PBE+U predicts that CoMnF6 (space group R-3) has a mass density of 3.65 g/cc.
r2SCAN+U predicts that Ba2CrRuO6 (space group R-3m) has a mass density of 6.54 g/cc and a decomposition energy ΔE_d (compound minus competing phases) of 10 meV per atom.
r2SCAN+U+rVV10 gives RbMnFeCl6 (space group Pmmm) a mass density of 2.90 g/cc and a decomposition energy ΔE_d (compound minus competing phases) of 81 meV per atom.
r2SCAN+rVV10 gives Li3AgTe2 (space group Pn-3m) a mass density of 4.56 g/cc, a decomposition energy ΔE_d (compound minus competing phases) of 18 meV per atom and an E_coh per atom of 3.06 eV/atom.
r2SCAN meta-GGA predicts that ZnIn2SnN4 (space group P-42m) has a mass density of 6.71 g/cc, a decomposition energy ΔE_d (compound minus competing phases) of 22 meV per atom and an E_coh per atom of 3.66 eV/atom.
r2SCAN meta-GGA gives KCu3NiO6 (space group R-3m) a mass density of 3.66 g/cc, an E_coh per atom of 4.04 eV/atom and a density of states at the Fermi energy of 0.54 per eV per atom.
r2SCAN+rVV10 predicts that Sb4As2Te3 (space group P-3m1) has a mass density of 6.40 g/cc, a decomposition energy ΔE_d (compound minus competing phases) of 34 meV per atom, an E_coh per atom of 2.80 eV/atom and a density of states at the Fermi energy of 0.06 per eV per atom.
r2SCAN meta-GGA gives Cr2O3 (space group R-3c) a mass density of 5.24 g/cc, a decomposition energy ΔE_d (compound minus competing phases) of -154 meV per atom and an E_coh per atom of 5.53 eV/atom. Measurements on it find a density of 5.21 g/cm³ (specific gravity) and a cohesive energy of 2680.4 kJ/mol (298.15 K, atomisation enthalpy at 298 K).
r2SCAN+U predicts that CuCoF6 (space group P2/c) has a mass density of 4.27 g/cc.
rev-vdW-DF2 predicts that BNI (space group Cmc2_1) has a mass density of 4.19 g/cc and a decomposition energy ΔE_d (compound minus competing phases) of 12 meV per atom.
r2SCAN+rVV10 gives AgZrCl7 (space group P-1) a mass density of 3.13 g/cc, a decomposition energy ΔE_d (compound minus competing phases) of 42 meV per atom and an E_coh per atom of 3.41 eV/atom.
DFT (PBE) predicts that Rb2PtI6 (space group P4/mnc) has a mass density of 4.88 g/cc, a decomposition energy ΔE_d (compound minus competing phases) of -35 meV per atom and an E_coh per atom of 2.45 eV/atom.
r2SCAN+U predicts that CaMn2O4 (space group I4_1/amd) has a mass density of 4.09 g/cc and a decomposition energy ΔE_d (compound minus competing phases) of 74 meV per atom. When CaMn2O4 (marokite, Pbcm) is measured, the density is 4.64 g/cm³ (measured specific gravity).
r2SCAN meta-GGA predicts that AgAsSe2 (space group R-3m) has a mass density of 6.59 g/cc, a decomposition energy ΔE_d (compound minus competing phases) of 69 meV per atom and an E_coh per atom of 2.78 eV/atom.
r2SCAN meta-GGA gives Sr2Fe2O5 (space group P4/mmm) a mass density of 5.26 g/cc and an E_coh per atom of 5.38 eV/atom.
r2SCAN meta-GGA gives NaSr3RuO6 (space group R-3c) a mass density of 5.20 g/cc, a decomposition energy ΔE_d (compound minus competing phases) of -86 meV per atom and an E_coh per atom of 5.14 eV/atom.
r2SCAN meta-GGA predicts that monoclinic BaBiO3 (space group C2/m) has a mass density of 7.90 g/cc and an E_coh per atom of 4.56 eV/atom. In the lab, BaBiO3 (orthorhombic) shows a density of 7.88 g/cm³.
r2SCAN+rVV10 predicts that RbInSn2Se6 (space group Cmcm) has a mass density of 4.61 g/cc, a decomposition energy ΔE_d (compound minus competing phases) of 11 meV per atom and an E_coh per atom of 3.36 eV/atom. As measured, RbInSn2Se6 (trigonal) has a density of 4.832 g/cm³ (X-ray density).
r2SCAN meta-GGA predicts that KInI4 (space group I-42m) has a mass density of 3.74 g/cc, a decomposition energy ΔE_d (compound minus competing phases) of 6 meV per atom and an E_coh per atom of 2.40 eV/atom.
r2SCAN meta-GGA gives ordered Cs0.5Na0.5Sn (space group P2_1/c) (without spin polarization) a mass density of 4.13 g/cc and an E_coh per atom of 2.43 eV/atom.
r2SCAN meta-GGA predicts that Nd6O8(O2) (space group C2/m) has a mass density of 6.94 g/cc and a decomposition energy ΔE_d (compound minus competing phases) of 24 meV per atom.
r2SCAN+rVV10 predicts that AcAsTe (space group Pnma) has a mass density of 7.66 g/cc, a decomposition energy ΔE_d (compound minus competing phases) of -29 meV per atom and an E_coh per atom of 4.64 eV/atom.
r2SCAN+rVV10 gives PdPtCuZn (space group I4/mmm) a mass density of 13.32 g/cc, an E_coh per atom of 4.52 eV/atom and a density of states at the Fermi energy of 0.192 per eV per atom.
r2SCAN+U gives Li4Cr2TcO7 (space group P1) a mass density of 4.64 g/cc and a decomposition energy ΔE_d (compound minus competing phases) of 30 meV per atom.